With r2SCAN, we obtain for Ru2PN3 (space group Pm) (remark: doubtful) an alloy formation enthalpy from the Pnnm parent compounds RuN2 and RuP2 of 96.05 meV per atom.